SevenNet-0 (machine-learned potential) run on TiGeN2O (space group Cc) finished: cell volume per atom = 15.8 Å³ per atom
SG4 run on barium lutetium copper selenide (BaLuCuSe3) (space group Cmcm) (remark: without LO-TO splitting) finished: highest-frequency Γ mode without LO–TO splitting = 192 cm⁻¹
PET-OMat-S (machine-learned potential) run on Sr-Mg-Ag compound Sr2MgAg (space group R3m) finished: G_VRH = 6.84 GPa, modulus of elasticity (Hill average) = 18.15 GPa, C11 = 33.28 GPa, C12 = 16.98 GPa, C13 = 12.73 GPa, C33 = 17.20 GPa
SevenNet-0+D3(BJ) (machine-learned potential) run on barium beryllium tin oxide (BaBeSnO4) (space group Cm) finished: ΔEf = -2.33 eV per atom
PET-MAD-S 1.6 (machine-learned potential) run on Li-La-Pd-Pt compound Li2La4Pd3Pt3 (space group I4/mmm) finished: ΔEf = -0.81 eV per atom
GGA-PBEsol run on Sc2Te3 (scandium(III) telluride) (space group P21/m) (remark: without LO-TO splitting) finished: highest-frequency Γ mode without LO–TO splitting = 265 cm⁻¹
r²SCAN run on barium strontium arsenide (Ba2SrAs2) (space group P-3m1), -0.75% biaxial strain parallel to (0001) finished: lowest Γ-point phonon frequency excluding acoustic modes (imaginary reported as negative) = 69.69 cm⁻¹
SCAN+rVV10 run on lead silicide (PbSi7) (space group Cmm2) finished: average DOS within approximately ±0.2 eV of the Fermi level = 0.058 states/eV per atom